Calculated properties

r2SCAN+rVV10 predicts that LuAsO₃ (space group R3m) has a density of 6.10 g cm⁻³, an energy above the convex hull of competing phases of 90 meV per atom and a crystal binding energy relative to isolated atoms of 5.83 eV per atom.